1. orthorhombic NbRb5S4Cl2 (Amm2, #38): r2SCAN+rVV10 E(VB) − E(VB−1) 0.07 eV
2. tetragonal NbNa2PN4 (I-4, #82): r2SCAN meta-GGA E(VB) − E(VB−1) 0.00 eV